DFT results

crystal & system & functional & mean length of the Mo-Mo bonds anchoring it to the surface, before the kick [Å] & Mo–S bond length to the surface before the recoil [Å] & net atomic charge from Bader analysis of the Mo atom about to be kicked [e] & mean partial charge from Bader analysis on the molybdenum attached to it before momentum transfer [e] & mean partial charge from Bader analysis on the sulfur attached to it before momentum transfer [e] \\
\hline
initially clean Mo(110) with 4.8 S atoms added per nm² & recoil ejection of Mo from the surface, θ = 0° kick along the outward normal to Mo, anchored by 10 Mo-Mo and 1 Mo-S bonds, 1.83 Å below the highest atom, 0.84 nm² cell, 0 K & DFT (r2SCAN) & 2.88 & 2.70 & 0.22 & 0.16 & -0.81 \\